* amorphous InGaZnO4 of low density (5.53 g/cm³), Ga atom (bonded to 4 O and 1 H; to 5 O without the defect; 1.71 Å from the defect) at an O vacancy holding one H (charge -1; as H on metal; the missing O was bonded to 1 In, 1 Ga and 2 Zn; nearest metals Zn at 1.9 Å, Ga at 1.9 Å, In at 2.3 Å, Zn at 2.4 Å and Ga at 3.5 Å): LAK on r²SCAN geometries (remark: such values missed their lab check; a learned potential made the glass; it may ionize in a larger cell; metals trap two of the electrons, and in HSE06 such forms are almost never as stable as charge +1) ⁷¹Ga quadrupole coupling C_Q (eQV_zz/h) -11.5 MHz
* amorphous Ga-Zn oxide (Ga:Zn = 1:1), Ga atom (bonded to 4 O at 1.82 to 1.89 Å) (the 3rd highest in coupling of 3 such), defect-free, quenched sample 1: LAK on r²SCAN geometries (remark: such values missed their lab check; a learned potential made the glass) ⁷¹Ga quadrupole coupling C_Q (eQV_zz/h) -17.4 MHz
* amorphous In-Ga-Zn-O (In:Ga:Zn = 1:3:2), Ga atom (bonded to 4 O at 1.83 to 1.91 Å), quenched structure 4, no defects: DFT (r2SCAN) (remark: such values missed their lab check; a learned potential made the glass) ⁷¹Ga quadrupole coupling C_Q (eQV_zz/h) -9.2 MHz, ηQ 0.82
* Ga2O3 in the amorphous phase, Ga atom (bonded to 4 O; 3.50 Å from the defect) at interstitial H (charge +1; as a hydroxyl; nearest metals Ga at 2.4 Å, Ga at 2.4 Å, Ga at 2.7 Å, Ga at 2.7 Å and Ga at 2.7 Å): DFT (r2SCAN) (remark: such values missed their lab check; a learned potential made the glass) ⁷¹Ga quadrupole coupling C_Q (eQV_zz/h) -20.1 MHz, ηQ 0.38
* amorphous In-Ga-Zn-O (In:Ga:Zn = 3:1:2), Ga atom (bonded to 4 O; 3.89 Å from the defect) (the lower in coupling of 2 such) at an O vacancy holding two H (charge 0; as two H on metals; the missing O was bonded to 4 In; nearest metals In at 1.9 Å, In at 2.2 Å, In at 2.4 Å, In at 2.4 Å and Ga at 3.4 Å): LAK on r²SCAN geometries (remark: such values missed their lab check; a learned potential made the glass) ⁷¹Ga quadrupole coupling C_Q (eQV_zz/h) -12.7 MHz
* amorphous In-Ga-Zn-O (In:Ga:Zn = 1:3:6), Ga atom (bonded to 4 O; 3.71 Å from the defect) at an O vacancy holding two H (charge 0; as two H on metals; the missing O was bonded to 1 Ga and 3 Zn; nearest metals Ga at 1.9 Å, Zn at 2.0 Å, Zn at 2.0 Å, Zn at 2.3 Å and Ga at 3.4 Å): HSE06 on r²SCAN geometries (remark: such values missed their lab check; a learned potential made the glass) ⁷¹Ga quadrupole coupling C_Q (eQV_zz/h) 25.4 MHz
* amorphous In-Ga-Zn-O (In:Ga:Zn = 1:2:1), Ga atom (bonded to 4 O; 3.41 Å from the defect) at an O vacancy (charge 0; the missing O was bonded to 3 In; nearest metals In at 1.8 Å, In at 2.0 Å, In at 2.6 Å, Ga at 3.4 Å and Ga at 4.0 Å): HSE06 on r²SCAN geometries (remark: such values missed their lab check; a learned potential made the glass; includes a lasting rearrangement of the glass) ⁷¹Ga quadrupole coupling C_Q (eQV_zz/h) -13.8 MHz
* amorphous Ga-Zn oxide (Ga:Zn = 2:1), Ga atom (bonded to 4 O at 1.82 to 1.87 Å), defect-free, quenched sample 2: LAK on r²SCAN geometries (remark: such values missed their lab check; a learned potential made the glass) ⁷¹Ga quadrupole coupling C_Q (eQV_zz/h) -16.6 MHz
* amorphous In-Ga-Zn-O (In:Ga:Zn = 4:2:3), Ga atom (bonded to 4 O at 1.82 to 1.89 Å), quenched structure 6, no defects: DFT (r2SCAN) (remark: such values missed their lab check; a learned potential made the glass) ⁷¹Ga quadrupole coupling C_Q (eQV_zz/h) 18.1 MHz, ηQ 0.76
* amorphous In-Ga-Zn-O (In:Ga:Zn = 1:4:1), Ga atom (bonded to 5 O; 3.13 Å from the defect) at an O vacancy (charge 0; the missing O was bonded to 3 Ga; nearest metals Ga at 1.5 Å, Ga at 1.7 Å, Ga at 2.3 Å, Ga at 3.1 Å and Zn at 3.1 Å): DFT (r2SCAN) (remark: such values missed their lab check; a learned potential made the glass) ⁷¹Ga quadrupole coupling C_Q (eQV_zz/h) 18.0 MHz, ηQ 0.77
* amorphous In-Ga-Zn-O (In:Ga:Zn = 2:1:1), Ga atom (bonded to 4 O; 3.64 Å from the defect) at interstitial H (charge +1; as a hydroxyl; nearest metals In at 2.7 Å, In at 2.7 Å, In at 2.8 Å, In at 3.2 Å and Ga at 3.4 Å): LAK on r²SCAN geometries (remark: such values missed their lab check; a learned potential made the glass) ⁷¹Ga quadrupole coupling C_Q (eQV_zz/h) -9.8 MHz
* amorphous In-Ga-Zn-O (In:Ga:Zn = 3:1:1), Ga atom (bonded to 4 O; 3.08 Å from the defect) at interstitial H (charge +1; as a hydroxyl; nearest metals In at 2.4 Å, In at 2.5 Å, In at 2.6 Å, Ga at 3.1 Å and In at 3.1 Å): LAK on r²SCAN geometries (remark: such values missed their lab check; a learned potential made the glass) ⁷¹Ga quadrupole coupling C_Q (eQV_zz/h) -18.7 MHz
* amorphous In-Ga oxide (In:Ga = 1:1), Ga atom (bonded to 4 O; 3.05 Å from the defect) at an O vacancy (charge 0; the missing O was bonded to 1 In and 3 Ga; nearest metals In at 1.5 Å, Ga at 1.6 Å, Ga at 2.7 Å, Ga at 2.7 Å and Ga at 3.1 Å): DFT (r2SCAN) (remark: such values missed their lab check; a learned potential made the glass; includes a lasting rearrangement of the glass; the sign means little, as η is near 1) ⁷¹Ga quadrupole coupling C_Q (eQV_zz/h) 14.3 MHz, ηQ 0.99
* amorphous In-Ga-O with In:Ga = 1:2, Ga atom (neighbours O at 1.84, 1.85, 1.86 and 1.88 Å; nearest metal Ga at 2.87 Å; 2.15 Å from the defect) at an O vacancy (charge +2; the missing O was bonded to 4 Ga; nearest metals Ga at 2.1 Å, Ga at 2.1 Å, Ga at 2.1 Å, Ga at 2.2 Å and Ga at 3.3 Å): DFT (r2SCAN) (remark: such values missed their lab check; a learned potential made the glass; the sign means little, as η is near 1) ⁷¹Ga quadrupole coupling C_Q (eQV_zz/h) -20.1 MHz, ηQ 0.93